HSE06 on r2SCAN geometries gives an In atom (bonded to 4 O; to 5 O without the defect; 3.69 Å from the defect) at interstitial H (charge +1; as a hydroxyl; nearest metals Zn at 2.4 Å, In at 2.6 Å, In at 2.7 Å, Ga at 2.9 Å and In at 3.4 Å) in low-density amorphous InGaZnO4 (5.53 g/cm³) (remark: such values missed their lab check, which had only other elements; a learned potential made the glass; includes a lasting rearrangement of the glass; the sign means little, as η is near 1) a quadrupole coupling C_Q of ¹¹⁵In of 256 MHz.

r2SCAN predicts that an In atom (neighbours O at 2.04, 2.05, 2.20, 2.24 and 2.34 Å; nearest metal In at 3.21 Å; 2.52 Å from the defect) at an O vacancy (charge +2; the missing O was bonded to 2 In and 2 Zn; nearest metals Zn at 2.5 Å, Zn at 2.5 Å, In at 2.5 Å, In at 3.0 Å and Zn at 3.1 Å) in amorphous InGaZnO_x (In/Ga/Zn molar ratio 2/1/3) (remark: such values missed their lab check, which had only other elements; a learned potential made the glass) has a quadrupole coupling C_Q of ¹¹⁵In of -394 MHz and a field-gradient asymmetry η of 0.43.

HSE06 on r2SCAN geometries gives an In atom (with a share of the trapped electrons; neighbours O at 2.18, 2.27, 2.27, 2.30 and 2.37 Å; nearest metal In at 3.07 Å; 2.76 Å from the defect) at interstitial H (charge -1; as a hydroxyl; nearest metals Ga at 2.5 Å, Ga at 2.6 Å, In at 2.8 Å, Ga at 3.1 Å and Ga at 3.1 Å) in amorphous In-Ga-Zn oxide (In:Ga:Zn = 2:1:1) (remark: such values missed their lab check, which had only other elements; a learned potential made the glass; it may ionize in a larger cell; metals trap two of the electrons, and in HSE06 such forms are almost never as stable as charge +1; includes a lasting rearrangement of the glass) a quadrupole coupling C_Q of ¹¹⁵In of -184 MHz and a field-gradient asymmetry η of 0.23.

HSE06 on r2SCAN geometries gives an In atom (bonded to 6 O at 2.10 to 2.34 Å) in amorphous InGaZnO_x (In/Ga/Zn molar ratio 3/1/1) (melt-quench model no. 3, without defects) (remark: such values missed their lab check, which had only other elements; a learned potential made the glass; the sign means little, as η is near 1) a quadrupole coupling C_Q of ¹¹⁵In of -155 MHz.

r2SCAN predicts that an In atom (bonded to 5 O; 2.60 Å from the defect) at interstitial H (charge -1; as a hydroxyl; nearest metals Zn at 2.3 Å, Ga at 2.4 Å, In at 2.6 Å, In at 2.6 Å and In at 2.9 Å) in amorphous InGaZnO_x (In/Ga/Zn molar ratio 10/1/1) (remark: such values missed their lab check, which had only other elements; a learned potential made the glass; it may ionize in a larger cell; metals trap two of the electrons, and in HSE06 such forms are almost never as stable as charge +1; includes a lasting rearrangement of the glass) has a quadrupole coupling C_Q of ¹¹⁵In of -167 MHz and a field-gradient asymmetry η of 0.67.

LAK on r2SCAN geometries predicts that an In atom (neighbours O at 2.05, 2.13, 2.19 and 2.26 Å; H at 1.82 Å; nearest metal In at 3.03 Å; 1.82 Å from the defect) at an O vacancy holding one H (charge +1; as H on metal; the missing O was bonded to 3 In and 1 Ga; nearest metals In at 2.0 Å, In at 2.2 Å, In at 2.3 Å, Ga at 2.8 Å and Zn at 3.2 Å) in amorphous InGaZnO_x (In/Ga/Zn molar ratio 3/1/2) (remark: such values missed their lab check, which had only other elements; a learned potential made the glass) has a quadrupole coupling C_Q of ¹¹⁵In of -212 MHz and a field-gradient asymmetry η of 0.21.

r2SCAN gives an In atom (bonded to 5 O at 2.07 to 2.32 Å) (the higher in coupling of 2 such) in am-In2O3 (melt-quench model no. 2, without defects) (remark: such values missed their lab check, which had only other elements; a learned potential made the glass; the sign means little, as η is near 1) a quadrupole coupling C_Q of ¹¹⁵In of 203 MHz and a field-gradient asymmetry η of 0.91.

HSE06 on r2SCAN geometries gives an In atom (bonded to 5 O; 2.76 Å from the defect) at interstitial H (charge +1; as a hydroxyl; nearest metals In at 2.3 Å, In at 2.6 Å, Zn at 2.6 Å, In at 2.6 Å and In at 2.8 Å) in amorphous In-Ga-Zn oxide (In:Ga:Zn = 4:1:1) (remark: such values missed their lab check, which had only other elements; a learned potential made the glass) a quadrupole coupling C_Q of ¹¹⁵In of -171 MHz.

LAK on r2SCAN geometries gives an In atom (neighbours O at 2.08, 2.11, 2.19, 2.23, 2.46 and 2.48 Å; nearest metal Ga at 3.17 Å; 2.74 Å from the defect) at interstitial H (charge +1; as a hydroxyl; nearest metals In at 2.7 Å, In at 2.8 Å, In at 2.8 Å, In at 3.0 Å and In at 3.0 Å) in amorphous In-Ga oxide (In:Ga = 3:1) (remark: such values missed their lab check, which had only other elements; a learned potential made the glass; includes a lasting rearrangement of the glass) a quadrupole coupling C_Q of ¹¹⁵In of 268 MHz and a field-gradient asymmetry η of 0.68.

r2SCAN predicts that an In atom (bonded to 5 O; 3.96 Å from the defect) at interstitial H (charge -1; as a hydroxyl; nearest metals In at 2.4 Å, Ga at 2.5 Å, In at 2.5 Å, In at 2.7 Å and Ga at 3.0 Å) in amorphous In-Ga-O with In:Ga = 1:1 (remark: such values missed their lab check, which had only other elements; a learned potential made the glass; metals trap two of the electrons, and in HSE06 such forms are almost never as stable as charge +1; includes a lasting rearrangement of the glass) has a quadrupole coupling C_Q of ¹¹⁵In of -353 MHz and a field-gradient asymmetry η of 0.83.

r2SCAN predicts that an In atom (bonded to 6 O; 3.67 Å from the defect) at an O vacancy holding one H (charge -1; as H on metal; the missing O was bonded to 2 In and 1 Zn; nearest metals In at 1.7 Å, In at 2.1 Å, Zn at 2.1 Å, In at 3.4 Å and In at 3.5 Å) in amorphous InGaZnO_x (In/Ga/Zn molar ratio 4/2/3) (remark: such values missed their lab check, which had only other elements; a learned potential made the glass; metals trap two of the electrons, and in HSE06 such forms are almost never as stable as charge +1; the sign means little, as η is near 1) has a quadrupole coupling C_Q of ¹¹⁵In of 91 MHz and a field-gradient asymmetry η of 0.91.

LAK on r2SCAN geometries gives an In atom (bonded to 6 O; 3.36 Å from the defect) at interstitial H (charge -1; as a hydroxyl; nearest metals Zn at 2.3 Å, In at 2.5 Å, Ga at 2.6 Å, In at 2.8 Å and In at 3.4 Å) in amorphous InGaZnO_x (In/Ga/Zn molar ratio 3/2/1) (remark: such values missed their lab check, which had only other elements; a learned potential made the glass; it may ionize in a larger cell; metals trap two of the electrons, and in HSE06 such forms are almost never as stable as charge +1) a quadrupole coupling C_Q of ¹¹⁵In of 65 MHz.

HSE06 on r2SCAN geometries predicts that an In atom (bonded to 6 O at 2.09 to 2.33 Å) in amorphous In-Zn-O with In:Zn = 1:1 (melt-quench model no. 4, without defects) (remark: such values missed their lab check, which had only other elements; a learned potential made the glass) has a quadrupole coupling C_Q of ¹¹⁵In of -253 MHz.

HSE06 on r2SCAN geometries predicts that an In atom (bonded to 6 O; 2.99 Å from the defect) at interstitial H (charge +1; as a hydroxyl; nearest metals Ga at 2.4 Å, Zn at 2.7 Å, In at 2.7 Å, Ga at 2.8 Å and In at 3.0 Å) in amorphous InGaZnO_x (In/Ga/Zn molar ratio 1/2/1) (remark: such values missed their lab check, which had only other elements; a learned potential made the glass) has a quadrupole coupling C_Q of ¹¹⁵In of 142 MHz.

LAK on r2SCAN geometries gives an In atom (bonded to 6 O; 3.47 Å from the defect) at an O vacancy (charge 0; the missing O was bonded to 1 In, 1 Ga and 1 Zn; nearest metals Ga at 1.4 Å, In at 1.8 Å, Zn at 2.5 Å, In at 3.5 Å and In at 3.5 Å) in amorphous InGaZnO_x (In/Ga/Zn molar ratio 1/1/4) (remark: such values missed their lab check, which had only other elements; a learned potential made the glass) a quadrupole coupling C_Q of ¹¹⁵In of 110 MHz.

HSE06 on r2SCAN geometries predicts that an In atom (bonded to 5 O; to 6 O without the defect; 2.34 Å from the defect) at an O vacancy (charge 0; the missing O was bonded to 4 In; nearest metals In at 1.8 Å, In at 2.2 Å, In at 2.3 Å, In at 2.5 Å and In at 3.7 Å) in amorphous InGaZnO_x (In/Ga/Zn molar ratio 5/1/3) (remark: such values missed their lab check, which had only other elements; a learned potential made the glass) has a quadrupole coupling C_Q of ¹¹⁵In of 301 MHz.

r2SCAN gives an In atom (bonded to 5 O at 2.12 to 2.25 Å) in amorphous In-Zn-O with In:Zn = 1:3 (melt-quench model no. 3, without defects) (remark: such values missed their lab check, which had only other elements; a learned potential made the glass) a quadrupole coupling C_Q of ¹¹⁵In of 90 MHz and a field-gradient asymmetry η of 0.72.

r2SCAN gives an In atom (bonded to 6 O at 2.13 to 2.35 Å) in amorphous In-Zn-O with In:Zn = 1:5 (melt-quench model no. 2, without defects) (remark: such values missed their lab check, which had only other elements; a learned potential made the glass) a quadrupole coupling C_Q of ¹¹⁵In of -181 MHz and a field-gradient asymmetry η of 0.80.